crystal & symmetry & system & functional & remark & substitution energy [eV] \\
\hline
Ga$_{5}$PdLa & P4/mmm, no. 123 & substitutional cerium on the lanthanum site, substituted fraction x = 1/4 & HSE06 & - & -0.14 \\
cinnabar (HgS) & P3221 & Si substituting for Hg, 1 in 12 & LDA & - & 0.65 \\
Zn$_{3}$La$_{2}$Ca & P4/mmm, no. 123 & substitutional lithium on the zinc site (next to 4 Ca and 4 La), substituted fraction x = 1/12 & r2SCAN & - & 0.50 \\
6R-TaS$_{2}$ & - & substitutional carbon on the sulfur site (site 3 of 4), substituted fraction x = 1/16 & PET-OMAD-S (machine-learned potential) & doubtful: it includes the strain energy of another functional's geometry & 3.33 \\
Sn$_{4}$Pb$_{2}$SSe$_{5}$ & P1, no. 1 & substitutional bismuth on the selenium site (site 3 of 5), substituted fraction x = 1/10 & HSE06 & - & 1.80 \\
AlNiRuMn & F$\bar{4}$3m, no. 216 & substitutional iron on the ruthenium site, substituted fraction x = 1/8 & rMS-RPBEl & doubtful: it includes the strain energy of another functional's geometry & 0.40 \\
Heusler AlCo$_{2}$Nb & Fm$\bar{3}$m, no. 225 & substitutional gallium on the aluminum site, substituted fraction x = 1/8 & PBEsol & - & 0.32 \\
Sn$_{2}$InAg$_{5}$Au$_{4}$ & P3m1, no. 156 & substitutional zinc on the tin site (site 1 of 2), substituted fraction x = 1/8 & PET-OMAD-S (machine-learned potential) & - & -0.56 \\
SrPt3P & C2/m & K substituting for Sr, 1 in 6 & PBEsol & - & 2.34 \\
wolframite-type ScTaO4 & P2/c & Zn substituting for Sc, 1 in 4 & PBEsol & - & 7.77 \\
GaIn$_{7}$As$_{5}$Sb$_{3}$ & Pm, no. 6 & substitutional sulfur on the arsenic site (site 4 of 5), substituted fraction x = 1/10 & LDA & doubtful: it includes the strain energy of another functional's geometry & -0.31 \\
CaCs$_{2}$Cl$_{2}$I$_{2}$ & I4/mmm, no. 139 & substitutional tellurium on the iodine site, substituted fraction x = 1/10 & PBEsol+D3(BJ) & doubtful: it includes the strain energy of another functional's geometry & 3.34 \\
LiKSO$_{4}$ & P6$_{3}$, no. 173 & substitutional chlorine on the oxygen site (2-fold site), substituted fraction x = 1/24 & PBEsol & - & 3.12 \\
Pt$_{8}$LaCa$_{3}$ & Cm, no. 8 & substitutional strontium on the calcium site (next to 4 Ca and 12 Pt), substituted fraction x = 1/9 & HSE06 & doubtful: it includes the strain energy of another functional's geometry & 0.28 \\
AlGa$_{6}$As$_{4}$Sb$_{3}$ & P1, no. 1 & substitutional tin on the arsenic site (site 2 of 4), substituted fraction x = 1/8 & r2SCAN & - & 1.41 \\
CuAu-ordered CuAlSe2 & P-4m2 & Pb substituting for Cu, 1 in 8 & r²SCAN+rVV10 & - & 1.83 \\